DFT results

DFT (LDA) run on CoAuCu2Sn4 (No. 156) (remark: doubtful: it includes the strain energy of another functional's geometry) finished: ΔHf = -0.10 eV per atom
DFT-PBEsol run on Si6GeSn5 (P3m1) finished: ΔHf = 0.17 eV per atom
vdW-DF2 run on GaAl2 (No. 164) (remark: doubtful: it includes the strain energy of another functional's geometry) finished: ΔHf = 0.12 eV per atom
DFT (LDA) run on Cs2Cu3ZrF12 (No. 166) (remark: doubtful: it includes the strain energy of another functional's geometry) finished: ΔHf = -2.57 eV per atom
DFT-PBEsol run on YGaAl2O6 (No. 8) finished: ΔHf = -2.86 eV per atom
DFT-PBE run on NiCu5 (No. 123) finished: ΔHf = 0.01 eV per atom
DFT-PBEsol run on Cu4OsN4 (P-43m) finished: ΔHf = 0.57 eV per atom
DFT-r2SCAN run on CsScMo2O8 (P-3m1) finished: ΔHf = -2.60 eV per atom
SCAN run on FeNi3GaAl3 (No. 99) (remark: doubtful: it includes the strain energy of another functional's geometry) finished: ΔHf = -0.54 eV per atom
PET-OMAD-S (machine-learned potential) run on TiTa (No. 221) finished: ΔHf = 0.09 eV per atom
TPSS run on CoNi3Si8 (No. 123) (remark: doubtful: it includes the strain energy of another functional's geometry) finished: ΔHf = -0.40 eV per atom
DFT-r2SCAN run on BaCaSn2O6 (No. 123) (remark: doubtful: it includes the strain energy of another functional's geometry) finished: ΔHf = -2.44 eV per atom